Formula  Space group  System  Functional  Remark  Result
NbTiTe4  P2_1/m, #11  -  r2SCAN+D4  -  crystallographic density Dx 6.59 g cm⁻³; signed distance to the hull of all other phases (positive above) 13 meV/atom; total DOS at the Fermi energy 0.51 per eV per atom
Zr2Si2AsS  P4/nmm, #129  -  r2SCAN meta-GGA  -  crystallographic density Dx 5.44 g cm⁻³; signed distance to the hull of all other phases (positive above) 25 meV/atom; cohesive energy of the solid 5.52 eV atom⁻¹; total DOS at the Fermi energy 0.19 per eV per atom
CuKTe  P6_3/mmc, #194  -  HSE06 hybrid DFT  -  calculated Eg (direct) 1.75 eV; calculated band gap in the presence of spin-orbit coupling 1.56 eV
AgBa6S5  P-3m1, #164  -  DFT (PBEsol)  -  net magnetic moment μ 0.00 μB/atom
ScAgLu22Ba12O48  Pm, #6  -  r2SCAN meta-GGA  -  atomic volume 14.9 Å3/atom
Bi8Ag7CsF32  Immm, #71  (021) facet  r2SCAN meta-GGA  -  surface energy 0.27 J m⁻²
InZr3N  Cmcm, #63  (001) facet  r2SCAN meta-GGA  -  surface energy 1.80 J m⁻²
Cd2Hg2TeSe3  C2, #5  -  r2SCAN+rVV10  -  compression modulus 50 GPa
Sc7Hf12TiMo4N24  P1  -  r2SCAN meta-GGA  -  compression modulus 264 GPa
Al6Zn3SiP4Se8  I-42m, #121  (107) facet  r2SCAN meta-GGA  may be polar  surface energy 0.71 J m⁻²
Ba3MgAu5  P63/mcm  -  r2SCAN meta-GGA  -  compression modulus 39 GPa
Cr2Mg3F12  P-42_1m, #113  (110) facet  the study of adsorption in HSE06+D4 (starting from r2SCAN's structures)  -  E_ads of CO (HSE06+D4) -1.18 eV